Simulation summary

[DFT-LDA] La2GeI2 in R-3m: calculated energy separation between the highest filled and lowest empty states = 0.180 eV
[HLE17] orthorhombic Y2BiSbO8 in Cmmm, neutral Bi-on-Y antisite (Bi_Y), 24-site supercell: calculated energy separation between the highest filled and lowest empty states = 0.179 eV
[LDA (VWN)] cubic ZnGaBi in F-43m: calculated energy separation between the highest filled and lowest empty states = 0.000 eV
[HSE06 hybrid DFT] ZrFeZn4 in F-43m, neutral Zr vacancy, 24-atom cell (remark: doubtful: the moment doesn't fit the electron count, so bands are partly filled on this k-mesh): calculated energy separation between the highest filled and lowest empty states = 0.000 eV, total spin moment per cell = 7.5 μ_B, maximum local spin moment = 3.018 μ_B
[DD-RSH-CAM] hexagonal SnBr2 in P63/m, neutral Sn-on-Br antisite (Sn_Br) (2-fold site), 36-site supercell: calculated energy separation between the highest filled and lowest empty states = 1.428 eV, total spin moment per cell = 1 μ_B, maximum local spin moment = 0.224 μ_B
[r2SCAN+D3(BJ)] AuSnAs in P1: calculated energy separation between the highest filled and lowest empty states = 0.155 eV
[ωB97X] rhombohedral Y2LuAlO6 in R-3, neutral H in an interstitial position (H_i), 30-site supercell: calculated energy separation between the highest filled and lowest empty states = 5.426 eV, total spin moment per cell = 1 μ_B, maximum local spin moment = 0.375 μ_B
[GW (G0W0@r2SCAN)] monoclinic Hf3SnO8 in P2, substitutional vanadium impurity at the Hf site (site 1 of 3), substitution level 1/6: calculated energy separation between the highest filled and lowest empty states = 2.076 eV
[DD-r2SCANH] rhombohedral CdAl4P4Se in R3m, neutral missing P atom (v_P) (site 3 of 4), 40-site supercell: calculated energy separation between the highest filled and lowest empty states = 0.000 eV
[HSE06 hybrid DFT] Sc2ZnVO6 in P1: calculated energy separation between the highest filled and lowest empty states = 2.856 eV, maximum local spin moment = 0.803 μ_B
[r2SCAN meta-GGA] trigonal Ca3Cu2Zn2P4 in P-3m1, substitutional Ge impurity at the P site (Ge_P) (3-fold site), substitution level 1/12: calculated energy separation between the highest filled and lowest empty states = 0.000 eV
[PBE0] orthorhombic MgCdZn2O4 in Cmmm, substitutional N impurity at the O site (N_O) (next to 2 Cd, 2 Mg and 2 Zn), substitution level 1/16: calculated energy separation between the highest filled and lowest empty states = 1.987 eV, total spin moment per cell = 1 μ_B, maximum local spin moment = 0.642 μ_B